Calculated properties

AsTeSe glass (atomic ratio As:Te:Se = 43:32:25) / r2SCAN+rVV10 (remark: a learned potential made the glass; its conductivities tend to be high) / Cahill-Pohl minimum thermal conductivity at 300 K 0.25 W/(m K) / Cahill-Pohl minimum thermal conductivity at high temperature 0.26 W/(m K) / longitudinal speed of sound 2.19 km/s / transverse speed of sound 1.16 km/s
Si₂₉.₄K₇.₈O₆₂.₈ glass / r2SCAN+rVV10 (remark: a learned potential made the glass) / electronic dielectric constant 2.20 / static dielectric constant 5.22
In–Al–Zr–O glass (22.2 at.% In, 11.7 at.% Al, 5.1 at.% Zr and 61 at.% O) / r2SCAN+rVV10 (remark: a learned potential made the glass) / density 5.71 g/cm³
B–Ca–O glass (29.4 at.% B, 13.2 at.% Ca and 57.4 at.% O) / r2SCAN+rVV10 (remark: a learned potential made the glass) / density 2.57 g/cm³
Sn–Al–O glass (21.4 at.% Sn, 14.3 at.% Al and 64.3 at.% O) / r2SCAN+rVV10 (remark: a learned potential made the glass) / mean Born charge (Al) 2.96 e / mean Born charge (O) -2.01 e / mean Born charge (Sn) 4.05 e
Si₂N₂O glass, Se_N, mean value for the sites sampled / HSE06 (remark: this method missed its lab check in oxides; a learned potential made the glass; only 2 of 6 sites gave a value) / vertical level above valence band (charge +1 to 0) 3.83 eV / vertical level below conduction band (charge +1 to 0) 0.65 eV
Zr–Sc–Hf–Al–O glass (16.3 at.% Zr, 7.8 at.% Sc, 6.4 at.% Hf, 5 at.% Al and 64.5 at.% O) / r2SCAN+rVV10 (remark: a learned potential made the glass) / mean Born charge (Al) 3.06 e / mean Born charge (Hf) 4.99 e / mean Born charge (O) -2.46 e / mean Born charge (Sc) 3.78 e / mean Born charge (Zr) 5.03 e
In–Sn–Ge–O glass (26.4 at.% In, 9.4 at.% Sn, 1.9 at.% Ge and 62.3 at.% O) / r2SCAN+rVV10 (remark: a learned potential made the glass) / electronic dielectric constant 4.32 / static dielectric constant 15.5
Al–La–Ta–O glass (21 at.% Al, 15.2 at.% La, 2.7 at.% Ta and 61.1 at.% O) / r2SCAN with HSE06's shift (remark: a learned potential made the glass) / calculated Tauc gap 5.506 eV / refractive index at 633 nm 1.872
Hf–Sc–O–N glass (26 at.% Hf, 11.7 at.% Sc, 48 at.% O and 14.3 at.% N) / r2SCAN+rVV10 (remark: a learned potential made the glass; this method failed its lab check; its conductivities tend to be low) / Allen-Feldman thermal conductivity (600 K) 0.985 W/(m K)
amorphous B68N32 at 3.021 g/cm³ / r2SCAN+rVV10 (remark: a learned potential made the glass) / Young's modulus 559.355 GPa / mean coordination 4.495 / mean bond length 1.643 Å / formation energy -0.433 eV/atom / pressure 10.431 GPa
GeTeSe glass (atomic ratio Ge:Te:Se = 8:78:14) / r2SCAN+rVV10 (remark: a learned potential made the glass) / density 5.507 g/cm³ / Young's modulus 20.388 GPa / mean coordination 2.360 / mean bond length 2.734 Å / formation energy 0.069 eV/atom
non-crystalline Co67B9P24 / r2SCAN (remark: a learned potential made the glass) / density 7.588 g/cm³ / mean coordination 11.2 / mean bond length 2.415 Å / formation energy -0.178 eV/atom
Si–Ta–Al–O glass (14.7 at.% Si, 10.8 at.% Ta, 7.2 at.% Al and 67.3 at.% O) / HSE06 (remark: a learned potential made the glass) / calculated gap with tail states 4.792 eV
Zr–Nb–Hf–O glass (19.9 at.% Zr, 7.7 at.% Nb, 4.5 at.% Hf and 67.9 at.% O) / r2SCAN+rVV10 (remark: a learned potential made the glass) / electronic dielectric constant 4.79 / static dielectric constant 24.4
Ta₂₃.₅Hf₅.₉O₇₀.₆ glass / r2SCAN+rVV10 (remark: a learned potential made the glass) / mean Born charge (Hf) 5.45 e / mean Born charge (O) -2.46 e / mean Born charge (Ta) 6.03 e